Computed values

the reaction NH2* → NH* + H* on Mo(110) precovered with 12.5 NH per nm², 1.12 nm² cell / r2SCAN+rVV10//rev-vdW-DF2 (remark: the same calculation in rev-vdW-DF2 missed its lab check on clean surfaces' barriers; the layer rearranges into a higher form than its reference, and a lower one may exist; the barrier may be too high, as the path starts above the reactants' lowest state) / transition-state energy relative to the separately adsorbed products 1.47 eV
dissociation step H2(a) → 2 H(a) over Ru(0001) with an acac surface density of 1.9 nm⁻², 1.59 nm² cell, acac: acetylacetonate / rev-vdW-DF2 (remark: this method missed its lab check on clean surfaces' barriers) / transition-state energy relative to the separately adsorbed products 0.86 eV / E_TS − E(gas-phase reactant) -0.30 eV
loss of one O atom from adsorbed O3 to the Rh(111) surface, leaving O2* and O*, at an oxygen precoverage of 9.9 atoms per nm², 1.01 nm² surface supercell / optB88-vdW//rev-vdW-DF2 (remark: the same calculation in rev-vdW-DF2 missed its lab check on clean surfaces' barriers; the layer rearranges into a higher form than its reference, and a lower one may exist; the saddle has no imaginary mode on a rigid slab; the search may have missed a lower arrangement of the layer) / transition-state energy relative to the separately adsorbed products 1.48 eV